{"compound": "gas-phase reaction Pb(OiPr)2 → Pb(OH)(OiPr) + propene", "method": "ωB97M(2)//PBE0-D3(BJ)", "remark": "not checked against measurements", "one-step activation enthalpy at 298 K [kJ mol⁻¹]": 254.5}
{"compound": "F-doped InGaZnO4 (R3m, 2.78% of O sites substituted, 1.4×10²¹ cm⁻³)", "system": "crystal with Ga and Zn in separate layers, periodic array of neutral dopants, site beside 1 Ga and 3 Zn, at the undoped r2SCAN lattice, site symmetry m", "method": "r2SCAN", "remark": "not checked against measurements; another form is close in energy, and other methods may prefer it", "⟨Δa/a⟩ expected on full cell relaxation [%]": 0.306, "relative change in lattice parameter c on relaxing the cell [%]": 0.555, "basal-plane strain upon cell relaxation [%]": 0.181, "ratio of linear lattice strain to dopant concentration, ε/N [Å3]": 2.24, "calculated lattice-strain component of ΔE_g upon doping [eV]": -0.042}
{"compound": "amorphous InGaZnO4 (cooled at 3 K/ps)", "system": "O atom (neighbours Ga at 1.81 Å (which has 4 O), In at 2.13 Å (6 O), In at 2.20 Å (5 O), In at 2.63 Å (5 O); 2.5 Å from the defect) at an O vacancy (charge 0; the missing O was bonded to 2 In and 1 Ga; nearest metals Ga at 1.5 Å, In at 1.8 Å, In at 2.4 Å, Zn at 3.2 Å and Zn at 3.2 Å)", "method": "r2SCAN", "remark": "not checked against measurements; a learned potential made the glass; with the core hole its sign may differ", "initial-state contribution to the O 1s binding energy shift from the average over O atoms in the defect-free film [eV]": 0.29, "O 1s BE shift (initial state only, same atom, defective minus pristine) [eV]": 0.39}
{"compound": "gas-phase reaction Si(CH3)3(OCH3) + Si(OH)3(Si(OH)3) → Si(CH3)3(Si(OH)3) + Si(OH)3(OCH3)", "system": "second reactant: a molecular model of an oxygen vacancy, which is an Si-Si bond; surface modeled: silica", "method": "ωB97M-V//ωB97X-D3(BJ)", "κ_Eck at 100 °C for the highest-lying TS": 1, "κ_Eck at 200 °C for the highest-lying TS": 1, "κ_Eck at 300 °C for the highest-lying TS": 1, "κ_Eck at 400 °C for the highest-lying TS": 1}
{"compound": "gaseous As(CF3)2", "system": "name: bis(trifluoromethyl)arsenic", "method": "ωB97M-V//ωB97X-D3(BJ)", "remark": "not checked against measurements", "vertical ionization energy [eV]": 10.14, "adiabatic IP (cation undergoes rearrangement) [eV]": 8.94, "vertical electron affinity [eV]": 2.36, "EA (adiabatic) [eV]": 2.59, "anion vertical electron detachment energy (VEDE) [eV]": 2.77}
{"compound": "gaseous C4H3S (SMILES [c]1ccsc1)", "method": "ωB97M-V//ωB97X-D3(BJ)", "remark": "not checked against measurements", "EA (adiabatic) [eV]": 1.56}
{"compound": "the aqueous cleavage of the Ge-Si bond of GeH2(SiH3)-SiH3 (a cluster model of SiGe) by H2F3⁻", "system": "3 further explicit waters, etchant at 1 mol/L, direct path with no adduct", "method": "r2SCAN-D4/SMD//B3LYP-D4", "remark": "this method missed its lab check; ωB97M-V's barriers for Ge and SiGe are far above those from measured etch rates", "overall free-energy barrier ΔG‡ (25 °C, largest climb from the reactants or any earlier minimum) [kJ mol⁻¹]": 160.7, "base-10 logarithm of the per-bond Eyring rate in s⁻¹ at 25 °C and an etchant concentration of 1 mol L⁻¹": -15.4}
{"compound": "amorphous indium zinc oxide with an atomic In:Zn ratio of 1:1", "system": "O atom (bonded to 3 In and 1 Zn; 3.49 Å from the defect) at an O vacancy (charge 0; the missing O was bonded to 3 In and 1 Zn; nearest metals In at 2.0 Å, In at 2.4 Å, Zn at 2.6 Å, In at 2.8 Å and Zn at 3.4 Å)", "method": "r2SCAN", "remark": "such values missed their lab check; a learned potential made the glass", "¹⁷O quadrupolar coupling constant C_Q [MHz]": -2.98, "quadrupole asymmetry parameter η": 0.28}
{"compound": "slab model of the antipolar orthorhombic Pbca Hf0.5Zr0.5O2 (011) surface (free-standing, 8 cation layers)", "system": "pristine surface, alternating planes of hafnium and zirconium, indexed using lattice parameters 10.0, 5.2 and 5.1 Å", "method": "PBEsol on r2SCAN+rVV10 geometries", "remark": "not checked against measurements", "γ_surf (mean of both faces) [J/m^2]": 1.7, "energy difference E − E_m (m: bulk monoclinic P21/c phase) [meV per cation]": 527.4, "polymorph energy of the bulk from which the slab was cut, measured from the monoclinic (P21/c) bulk [meV per cation]": 40.9, "magnitude of the vacuum potential step across the slab [eV]": 0.04}
{"compound": "substrate-free HfO2 film 6 cation layers thick, cut parallel to the (101) plane of the tetragonal P42/nmc crystal", "system": "indexing cell: 3.6 × 3.6 × 5.2 Å, surfaces: bare, defects per 45 Å² cell: 2 Al_Hf and 1 V_O, dopant position: outermost cation layer", "method": "LDA on r2SCAN+rVV10 geometries", "remark": "not checked against measurements; the doped film is only metastable", "energy of solution with corundum consumed and monoclinic HfO2 released [eV per Al]": 0.648, "change in E_vac(dopant side) − E_vac(far side) due to doping [eV]": 0.10}
{"compound": "Be-substituted polar orthorhombic ZrO2 with Be on 3.12% of cation sites and 1.56% of the O sites vacant to compensate it", "system": "ε_biax = -2%, (001) film, one Zr31BeO63 SQS, monodomain, axes: 1 long, 3 along P (P = 0 in fluorite)", "method": "PBEsol", "remark": "not checked against measurements; functionals disagree widely", "piezoelectric constant e33 [C m⁻²]": -1.21}
{"compound": "SiH4 precursor or reactant on an unpassivated monoclinic HfO2(-111) surface", "system": "0.76 intact molecules per nm²", "method": "r2SCAN+rVV10", "remark": "not checked against measurements; at best metastable, as a reacted form is lower in r2SCAN+rVV10", "E_ads (negative for stable adsorption) [eV]": -0.80}
{"compound": "Mo", "space_group": "Im-3m, no. 229", "method": "RPBE on rescaled r2SCAN geometries", "bulk density of states at the Fermi energy [states/(eV atom)]": 0.602}
{"compound": "bare, unpassivated (100) TiN", "system": "N atom (bonded to H, C and N) of intact adsorbed benzotriazole, coverage = 0.86/nm2", "method": "r2SCAN ΔSCF on r2SCAN+rVV10 geometries", "remark": "its lab check passed, but had no case like this", "Fermi-referenced N 1s XPS binding energy calibrated to a single measured peak [eV]": 401.18, "E_B(N 1s) − E_B(substrate N 1s) [eV]": 3.97, "ΔBE_initial(N 1s) vs. substrate peak [eV]": 3.21, "final-state contribution to the N 1s core-level shift relative to the substrate peak [eV]": 0.76}
{"compound": "a 4-atom Au cluster on bare TaC(100)", "system": "lowest heaped or upright form", "method": "r2SCAN+rVV10", "shortest intracluster Au–Au distance [Å]": 2.63, "min. distance to a surface carbon atom [Å]": 2.17, "Bader net charge on the supported cluster (positive = electron-deficient) [e]": -0.98, "net spin magnetisation of the cluster by Hirshfeld partitioning [μB]": 0.0, "adhesion energy of the cluster to the support, without cluster relaxation energy (positive = attractive) [eV]": 6.71}
{"compound": "β-Si3N4(0001) surface terminated with 6.0 OH nm⁻² and 6.0 NH nm⁻²", "system": "reaction O-H* + HfCl4 → O-HfCl3* + HCl, surface cell area 1.50 nm²", "method": "r2SCAN+rVV10", "remark": "this method missed its lab check on barriers; a lower path may exist; the slab has a lower form", "ΔE_TS (vs. separated reactants) [eV]": 0.10}
{"compound": "C", "space_group": "Fd-3m, no. 227", "system": "O_C-Vac_C, charge -1, spin 3/2, about Cs symmetry, nucleus: C with 4 C at 1.53 to 1.55 Å, 2.35 Å from the atom with the most spin", "method": "HSE06", "remark": "the ground state is unsure", "smallest-magnitude principal value of the ¹³C hyperfine tensor [MHz]": 11.0, "middle principal component of the carbon-13 HFC tensor (ordered by magnitude) [MHz]": 11.2, "largest-magnitude principal component of the carbon-13 HFC tensor [MHz]": 14.8, "core-polarization correction to the ¹³C Fermi-contact hyperfine coupling [MHz]": -0.97}
{"compound": "rearranged form of bare C54-TiSi2(001), after adsorbing 11.5 Cl per nm²", "system": "1.57 nm² supercell", "method": "r2SCAN+rVV10", "remark": "a rebuilt layer, which a real surface needn't reach; from a provisional projection", "ICOHP(Cl-Ti), mean for added Cl bonded to 2 Ti [eV]": -2.75, "average Cl–Ti ICOBI of added Cl atoms coordinated to 2 Ti": 0.47}
{"compound": "clean (111) facet of Cu", "system": "reaction MoOF4 → MoOF3* + F*, surface cell area 0.88 nm²", "method": "RPBE//r2SCAN+rVV10", "remark": "r2SCAN+rVV10 missed its lab check on barriers; the saddle may be that of another motion", "activation barrier from the adsorbed state [eV]": 0.82, "ΔE_TS (vs. separated reactants) [eV]": 1.31}
{"compound": "180° polarization domain wall on (11-20) in wurtzite-structure Al0.833Sc0.083Ga0.083N", "system": "armchair inversion domain boundary, single random configuration of 240 sites", "method": "r2SCAN+rVV10", "mean Al bond length inside a domain [Å]": 1.895, "mean Sc bond length inside a domain [Å]": 2.055, "mean Ga bond length inside a domain [Å]": 1.945, "d_mean(Al) at the domain wall [Å]": 1.889, "d_mean(Sc) at the domain wall [Å]": 2.050, "d_mean(Ga) at the domain wall [Å]": 1.937}
{"compound": "sinoite (N2OSi2)", "system": "O_N, in the q = -1 charge state", "method": "r2SCAN", "remark": "the vacancy's electrons may be shared out unevenly", "mean Bader charge per atom for 2 N atoms lying 2.7 Å from the defect center [e]": -2.31, "Bader charge of one O atom 2.9 Å from the defect center [e]": -1.62, "mean Bader charge per atom for 2 N atoms lying 3.1 Å from the defect center [e]": -2.29, "Bader charge of one N atom 3.3 Å from the defect center [e]": -2.29, "Bader charge of one Si atom 3.3 Å from the defect center [e]": 3.11, "Bader charge of one O atom 3.4 Å from the defect center [e]": -1.65}
{"compound": "perovskite SrTiO3 with 1 Sr replaced by Ba in a supercell of 4 formula units", "system": "(001) film at +1% biaxial strain, space group Pmm2, pseudocubic axes a ≤ b, single domain at 0 K and fixed strain", "method": "r2SCAN+rVV10 with PBEsol's Born charges and ε∞", "remark": "this method missed its lab check; for one orientation of the dopants; the cell is polar, so this may be a frozen ferroelectric's response; omits the quantum motion that keeps real SrTiO3 non-polar", "out-of-plane dielectric constant between fields of ±1 MV/cm": 154, "field-induced polarization perpendicular to the film at 1 MV/cm [μC/cm²]": 13.54, "dielectric energy storage density under a field of 1 MV/cm perpendicular to the film [J/cm³]": 5.79}
{"compound": "InP (F-43m) with Mg on 6.25% of the In sites (1.2×10²¹ cm⁻³)", "system": "periodic array of neutral dopants, at the undoped r2SCAN+rVV10 lattice, no spin-orbit coupling", "method": "HSE06 on r2SCAN geometries", "remark": "not checked against measurements", "depth of E_F below the valence-band edge for rigid undoped-host bands with the same hole count [eV]": 0.284, "DOS at the Fermi level in the rigid-band approximation (undoped host, same hole density) [per eV per cm³]": 6.8e+21}
{"compound": "cristobalite-like GeSe2", "space_group": "I-42d, no. 122", "system": "W_Ge", "method": "HSE06", "zero-phonon energy for electron capture at a centre of charge +1 [eV]": 1.43, "relaxation energy E_rel (electron capture, initial charge +1) [eV]": 0.14, "vertical emission energy for radiative electron capture by the +1 state [eV]": 1.30, "300 K emission peak width (FWHM) for capture of a CBM electron by the +1 charge state [eV]": 0.20}